Computed values

- 4H-SiC (P63mc) at a substitutional Ga doping level of 7.6×10²⁰/cm³ (1.56% of Si lattice sites), periodic array of neutral dopants, site beside 4 C (hexagonal), at the undoped r2SCAN lattice, site symmetry 3m, no spin-orbit coupling: HSE06 on r2SCAN geometries (remark: not checked against measurements; another form is close in energy, and other methods may prefer it) ratio of doped to pristine band group velocity at the Fermi level, with supercell folding corrected for 0.97, spectral weight retained by the unfolded band at E<sub>F</sub> 72 %, Ga character of the band at the Fermi surface 4.8 %, projected weight of the undoped band on the atom to be replaced, at the Fermi surface 0.4 %
- hydroxylated α-Al<sub>2</sub>O<sub>3</sub>(0001) termination with 15.3 μ-OH/nm², C atom (in C9H24HfN3; bonded to 3 H and N; one of 3 alike) of the adsorbed product of the step O-H* + Hf(NEtMe)4 → O-Hf(NEtMe)3* + HNEtMe, coverage 0.73 per nm²: HSE06 ΔSCF on r2SCAN+rVV10 geometries (remark: not checked against measurements; the product may have lower forms) C 1s CLS (reference: C bound to 3 H and 1 N in gas-phase TEMAHf) -1.48 eV
- an α-In2Se3-type monolayer of In2S3 at the transition state of uniform reversal with its dipole like the polar form's, the polar form is taken with its fourfold metal below and sixfold above, in an applied vertical field D/ε0, positive upward, atoms held fixed: DFT-PBEsol (remark: not checked against measurements) ΔE vs. polar phase (field of -2 V/nm) 35.14 meV per 5-atom cell, ΔE vs. polar phase (field of -1 V/nm) 32.38 meV per 5-atom cell, ΔE vs. polar phase (field of -0.4 V/nm) 30.76 meV per 5-atom cell, ΔE vs. polar phase (field of 0 V/nm) 29.70 meV per 5-atom cell, ΔE vs. polar phase (field of 0.4 V/nm) 28.65 meV per 5-atom cell, ΔE vs. polar phase (field of 1 V/nm) 27.11 meV per 5-atom cell
- reaction Ta((CH3)3CN)(N(CH3)2)2* → Ta(N(CH3)2)2* + (CH3)3CN* on Si-terminated TaSi2(10-12): harmonic transition-state theory on r2SCAN+rVV10//rev-vdW-DF2 (remark: the same calculation in rev-vdW-DF2 missed its lab check on barriers) log10(k<sub>1</sub>/s⁻¹), forward step, T = 200 °C -3.6, log10(k<sub>1</sub>/s⁻¹), forward step, T = 300 °C -0.7, log10(k<sub>1</sub>/s⁻¹), forward step, T = 400 °C 1.3, log10 of the reverse rate constant in s⁻¹ at 300 °C, per site at unit coverages -3.4
- unsupported 8-cation-layer HfO<sub>2</sub> (-101) slab cleaved from the monoclinic P21/c phase, 1×2 cell, bare: r2SCAN on r2SCAN+rVV10 geometries (remark: not checked against measurements) surface energy per unit area (mean of both faces) 1.6 J/m2, relative energy ΔE referenced to monoclinic P21/c bulk 437.8 meV per cation, absolute vacuum-level difference between the two surfaces 0.00 eV
- SiO<sub>2</sub>(101) (α-cristobalite) with 4.9 F nm⁻², ligand transfer F* + Ga(CH3)3 → CH3* + GaF(CH3)2, which hands CH3 to a top Si atom (originally bonded to 3 O and 1 F), 1.63 nm² cell: HSE06-D3(BJ)//r2SCAN+rVV10 (remark: r2SCAN+rVV10 missed its lab check on barriers) intrinsic activation energy (relative to the adsorbed reactant) 1.05 eV, energy of the transition state relative to the isolated reactants 0.63 eV, reverse barrier from the adsorbed products 0.97 eV, overall barrier height with desorption, max(E<sub>j</sub> − E<sub>i</sub>) for state j after state i 1.05 eV
- F on O's site in amorphous In-Ga oxide (In:Ga = 1:1), at an O site originally bonded to Ga at 1.83 Å, In at 2.11 Å, In at 2.16 Å, Fermi level at the conduction band minimum, against ½F2 and ½O2: HISS (remark: a learned potential made the glass; not checked against measurements; one site in one model; includes a lasting rearrangement of the glass) E<sub>f</sub> (q = -1) 0.28 eV
- one V atom on free-standing monolayer 1H-MoS2 with a 21.8° tilt boundary of pentagons and heptagons, with S-S bonds: RPBE on r2SCAN+rVV10 geometries (remark: the same calculation in r2SCAN+rVV10 missed its lab check) binding energy at the global-minimum site with respect to the free atom, positive if bound 6.21 eV, transition-state energy relative to the isolated atom, for passage through the sheet -4.16 eV, energy at the global minimum site vs. adatom on the pristine sheet -4.19 eV, transition-state energy for passing through the sheet, relative to an adatom on the pristine sheet -2.14 eV
- Si<sub>0.75</sub>Ge<sub>0.25</sub>(001) channel strained to Si with HfO<sub>2</sub>/SiO<sub>2</sub> as gate dielectric, O atom (bonded to 2 Si at 1.61 to 1.63 Å with an angle of 147°; 2.6 Å into the amorphous SiO2 from the Si0.75Ge0.25/SiO2 interface at the channel's lower face) in a stack: r2SCAN ΔSCF on HSE06 geometries (remark: atoms' shifts narrowly missed their lab check; one small model of the interface; the alloy is an ordered stand-in) O 1s XPS chemical shift referenced to the mean line in the interior of the amorphous SiO<sub>2</sub> above the channel 0.01 eV
- aqueous cleavage of the Ga-O bond of [Ga(OH)3-OSi(OH)3]⁻ (a cluster model of a silicate of Ga) by HF with H3O⁺, 3 further explicit waters, etchant at 1 mol/L, its parts already together, a path on which the metal first binds the new group: PBE0-D3(BJ)/SMD//B3LYP-D4 (remark: this method missed its lab check; includes the metal's uptake of water; the metal may hold too few waters; forms with a further bridge, which can be much lower, were left out) Gibbs free energy of association of the separated reactants into the reactant complex at 25 °C -48.5 kJ/mol, ΔG‡(TS1) vs. separated reactants (Ga–F formation, 25 °C) -18.2 kJ/mol, G(first intermediate) − G(separated reactants) at 25 °C (intermediate with the bond intact and a new non-water group on the metal) -53.3 kJ/mol, relative free energy of the second transition structure (H transfer) at 25 °C, with the sum of the isolated reactants set to zero -44.5 kJ/mol, Gibbs free energy change at 25 °C from the separated reactants to the second intermediate, with the bond intact and a new non-water ligand on the metal center -43.3 kJ/mol, G(TS3, Ga-O breaking) − ΣG(isolated reactants) at 25 °C -28.8 kJ/mol
- AlN(10-10) with one NH<sub>2</sub> on each surface Al atom and one H on each surface N atom, adsorbed product of the step N-H* + Hf(NEtMe)4 → N-Hf(NEtMe)3* + HNEtMe, coverage 1.08 per nm²: r2SCAN on r2SCAN+rVV10 geometries (remark: the product may have lower forms) vacuum level with the adsorbate relative to that of the adsorbate-free surface 0.57 eV
- surface reaction Ta(C<sub>2</sub>H<sub>5</sub>)F<sub>4</sub>_ads → TaF<sub>4</sub>_ads + C<sub>2</sub>H<sub>5</sub>_ads on Al<sub>3</sub>Ta(110), Al termination: harmonic transition-state theory on r2SCAN+rVV10//rev-vdW-DF2 (remark: the same calculation in rev-vdW-DF2 missed its lab check on barriers; the saddle has no imaginary mode on a rigid slab; the saddle is mainly another motion than the bond's breaking) log10(k<sub>1</sub>/s⁻¹), forward step, T = 200 °C 6.6, log10(k<sub>1</sub>/s⁻¹), forward step, T = 300 °C 7.7, log10(k<sub>1</sub>/s⁻¹), forward step, T = 400 °C 8.5, log10 of the reverse rate constant in s⁻¹ at 300 °C, per site at unit coverages 7.3
- scission of surface-bound Rh(PF<sub>3</sub>)<sub>4</sub> into surface-bound Rh(PF<sub>3</sub>)<sub>3</sub> and PF<sub>3</sub> on the Al/Rh termination of RhAl(110): optB88-vdW//rev-vdW-DF2 (remark: the same calculation in rev-vdW-DF2 missed its lab check; the saddle has no imaginary mode on a rigid slab) transition-state energy relative to the adsorbed reactant 0.01 eV
- gaseous Zr(SH)2, name: bis(sulfanyl)zirconium: ωB97M-V without VV10//ωB97X-D3(BJ) (remark: not checked against measurements; a ground state's spin is unsure) mean static electronic polarizability volume α′ 17.5 Å^3
- reactant complex of the gas-phase protolysis Cu(iPr-amd) + CH3OH → Cu(CH3O) + HiPr-amd, singlet; HiPr-amd: N,N'-diisopropylacetamidine, iPr-amd: N,N'-diisopropylacetamidinate: PBE0-D3(BJ)//ωB97X-D3(BJ) (remark: not checked against measurements) relative enthalpy ΔH at 298 K (isolated reactants taken as zero) -92.3 kJ/mol
- diamond-cubic Ge in Fd-3m, No. 227, substitutional Ag dopant (AgGe), net spin 1 μB at charge -2 and 0 μB at charge -3: DFT (r2SCAN) (remark: one charge would lose its carrier to a band) configuration coordinate displacement ΔQ for the -2/-3 transition 1.96 amu^½ Å, largest atomic displacement between the -2 and -3 charge states 0.07 angstrom
- (2×2) phase of fcc-site O on Ir(111) at 1/4 ML coverage, F atom (bonded to Ir of the surface; one of 2 alike) of reacted SF4 (split into F2OS (with O from the slab, on Ir) and 2 × F (on Ir)), coverage 0.98 per nm²: r2SCAN on r2SCAN+rVV10 geometries (remark: other products may be lower) ground-state Bader charge of F -0.58 e, net Bader charge of the core-ionized fluorine atom, core-hole charge included 0.00 e, change in adsorbate Bader electron population from the ground state to the core-hole state (overestimates electron transfer) 0.51
- the gas-phase reaction MoO2(iPr-amd)2 + NH3 → MoO2(NH2)(iPr-amd) + HiPr-amd, iPr-amd: N,N'-diisopropylacetamidinato: ωB97M(2)//PBE0-D3(BJ) (remark: not checked against measurements; the saddle lies below the separated products; the barrier from the reactants' complex may be much higher) apparent enthalpy barrier of the single step at 298 K, relative to infinitely separated reactants 70.2 kJ/mol
- B/P co-doped amorphous silica (3 B and 2 P per 14 Si, Si<sub>28</sub>B<sub>6</sub>P<sub>4</sub>O<sub>75</sub> supercell), reaction P=O + HF → P(F)-OH of one molecule with one P=O bond, at one 1.45 Å bond picked for a low transition state, with the attacked P bonded to 4 O, and the double bond's O to 1 P, in the product: r2SCAN+rVV10 (remark: the glass is a bond-switching model) distance from the attacked P to the double bond's O 1.58 Å, distance between the attacked P and the F of the molecule 1.73 angstrom, F(molecule)–H(transferred) distance 2.03 angstrom, distance from the double bond's O to the transferred H 0.97 Å
- In-Ga-Zn oxide (amorphous, 2:1:1 metal atomic ratio), In atom (bonded to 5 O; 3.57 Å from the defect) at an O vacancy (charge 0; the missing O was bonded to 3 In and 1 Ga; nearest metals In at 1.8 Å, Ga at 1.9 Å, In at 2.6 Å, In at 3.4 Å and In at 3.6 Å): LAK on r2SCAN geometries (remark: such values missed their lab check, which had only other elements; a learned potential made the glass; the sign means little, as η is near 1) ¹¹⁵In nuclear quadrupole coupling constant (C_Q) -177 MHz
- Ru(CH<sub>3</sub>C(CH<sub>2</sub>)CH<sub>3</sub>)Cl(CO)<sub>3</sub>* dissociation to RuCl(CO)<sub>3</sub>* and CH<sub>3</sub>C(CH<sub>2</sub>)CH<sub>3</sub>* on Al-terminated RuAl(100): r2SCAN+rVV10//rev-vdW-DF2 (remark: the same calculation in rev-vdW-DF2 missed its lab check; only an estimate, as no saddle converged) transition-state energy relative to the adsorbed reactant 0.35 eV
- reaction Rh(EtCp)(chd)(g) + 26 HCOOH(g) → Rh(s) + 39 CO(g) + 43/2 H2(g) + 13 H2O(g), chd: 1,3-cyclohexadiene: ωB97M-V with measured sublimation enthalpies (remark: this method missed its lab check) ΔH_298K for the reaction 24.56 eV
- Pca2₁ HfO<sub>2</sub> with Zr on 75% of cation sites, the dopants filling neighbouring cation planes one after another along a, stress-free, Zr24Hf8O64 cell, uniform polarization reversal with oxygen crossing the cation planes, through Pbcm: r2SCAN+rVV10 transition-state cell volume normalised by the number of cation sites 32.83 Å^3, calculated energy gap (at the transition state) 4.6 eV
- amorphous InGaZnO4, Zn atom (bonded to 4 O; 3.66 Å from the defect) at an O vacancy (charge +2; the missing O was bonded to 2 Ga and 1 Zn; nearest metals Ga at 2.1 Å, Zn at 2.2 Å, Ga at 2.6 Å, Zn at 3.0 Å and In at 3.2 Å): DFT (r2SCAN) (remark: not checked against measurements; a learned potential made the glass; without the cell's charged background, about 0.2 eV higher per unit of positive charge; with the core hole its sign may differ) initial-state Zn 1s core-level binding energy shift relative to the Zn average in the defect-free film 0.54 eV, ΔE<sub>B</sub>(Zn 1s, initial state) with respect to the same site in the defect-free cell -0.01 eV